Computed values

With DFT-r2SCAN, we obtain for a (1 0 0) slab of LuHfN2 (lutetium hafnium nitride) [No. 141] a γ_surf of 1.5 J m⁻². Calculations on the (111) surface of K2HgTe [Fm-3m] with r²SCAN+rVV10 yield a γ_surf of 0.3 J m⁻². Calculations on the (22-1) surface of TlHoW2O8 [C2/c] with DFT-r2SCAN yield a γ_surf of 0.7 J m⁻². With DFT-r2SCAN, we obtain for Mn3Ru5OsSn3 intermetallic [No. 156] an atomic volume of 15 Å³/atom.